Computed values

SevenNet-l3i5+D3(BJ) (machine-learned potential) run on rhombohedral HgZnSSe (space group R3m, rhombohedral) finished: formation enthalpy = -0.43 eV atom⁻¹